Crystal, Space group, System, experiment, Method, Remark, Result
LiBiZr2Se6, Pmm2, at 1 GPa, -, PBEsol, -, calculated lowest direct band-gap energy E_dir 0.819 eV
calcium digermanide, P-3m1, -, -, PBE+D3(BJ), -, V/N 22.7 A^3/atom
BiAuCuPd, F-43m, at 5 gigapascals, -, PBEsol, -, mean density of states in a window of roughly ±0.2 eV centred on EF 0.252 states/eV per atom; avg. Fermi velocity vF 8.824 10⁵ m/s
AlBN2, P-4m2, -1% biaxial strain in the (100) plane, -, PBE, -, V/N 8.1 A^3/atom
NiCo2Nb, Pmm2, -, -, PBE, doubtful, largest on-site spin moment 1.482 Bohr magnetons
Ir3Pt2CoFe2, Pmm2, (010) in-plane biaxial strain of -3%, -, PBEsol, -, V/N 12.9 A^3/atom
InVLu, Fmm2, (010) in-plane biaxial strain of +0.75%, -, MACE-MPA-0 (machine-learned potential), -, "E_strain 0.920 meV per atom; average in-plane normal stress (+ tensile, − compressive) 0.905 GPa"
SnZn2GeO6, R3, (0001) in-plane biaxial strain of -1.2%, -, optB88-vdW, -, V/N 11.0 A^3/atom
SnZn5, R32, -, -, revPBE, -, mean density of states in a window of roughly ±0.2 eV centred on EF 0.280 states/eV per atom
Al2CuCo, P4/mmm, at 10 gigapascals, -, PBEsol, -, V/N 11.4 A^3/atom
WHfC2, P4/mmm, in the unit cell of HfTiC2, -, PBE, -, elastic Debye temperature θD 545.3 K
zinc metasilicate, Ibam, -, ZnSiO3 (amorphous): density 3.86 g/cm³ (glass), PBE, -, density ρ 3.256 g/cm3; average distance from each atom to its closest neighbor 1.702 Å; length of lattice vector a 9.470 Å; cell parameter along the b axis 11.02 Å; cell length c 5.532 Å; minimum distance from Zn to any other atom 1.963 Å